Simulation summary

hexagonal CaZnPH (11-20) (No. 186), 4.0 Å slab / HSE06 / vertical distance between the film's topmost and bottommost nuclei 2.123 angstrom / shortest interatomic distance 1.664 angstrom
trigonal Mg₃Pb₃P₂TeO₁₄ (No. 150), Ge replacing P, site fraction 1/4 / SCAN (remark: doubtful: the moment doesn't fit the electron count, so bands are partly filled on this k-mesh) / theoretical largest eigenvalue gap in the neighborhood of the Fermi level 3.654 eV / theoretical electronic gap between occupied and empty levels 0.000 eV [experiment: undoped Mg3Pb3P2TeO14 (trigonal, P321): band gap = 4.96 eV]
monoclinic Zr₂Ti₃Ge₄ (010) (No. 14), 6.9 Å slab / r2SCAN / specific surface energy 2.18 J/m^2
cubic LaPt (110) (No. 225), 8.4 Å slab / r2SCAN / workfunction 3.23 eV
orthorhombic BaO₃ (No. 41) / HSE06 / formation energy -1.35 eV per atom
tetragonal Pt₁₀PbGeP₂ (No. 139) / PET-OMat-S (machine-learned potential) (remark: doubtful: the cell and its end members may not have kept one structure) / Pt₅PbP–Pt₅GeP mixing energy (P4/mmm endmembers as reference) 10.85 meV atom⁻¹
CaTaNO2 (I4/mcm), (100) surface, 5.4 Å film / HSE06 / average nearest-neighbor distance 1.997 angstrom / vertical distance between the film's topmost and bottommost nuclei 4.544 angstrom / shortest interatomic distance 1.841 angstrom
orthorhombic Fe₆B₂Ge (No. 71), Ga replacing B (next to 1 B and 8 Fe), site fraction 1/8 / PBEsol / DOS within ~0.4 eV of E_F 0.916 states/eV per atom / degree of spin polarisation around E_F -32.81 % / net spin magnetisation per cell 41.12 Bohr magnetons / maximum site-projected spin moment 2.141 Bohr magnetons